Simulation summary

HfZrS2TeSe, sheet / hybrid DFT (HSE06) (remark: doubtful: it includes the strain energy of another functional's geometry) / mixing energy relative to isostructural HfZrS$_2$Se$_2$ and HfZrS$_2$Te$_2$ sheets 0.401 meV per atom
ordered Hf$_{0.5}$Zr$_{0.5}$STe$_{0.75}$Se$_{0.25}$, 2D slab / hybrid DFT (HSE06) (remark: doubtful: it includes the strain energy of another functional's geometry) / mixing energy relative to isostructural HfZrS$_2$Se$_2$ and HfZrS$_2$Te$_2$ sheets 0.555 meV per atom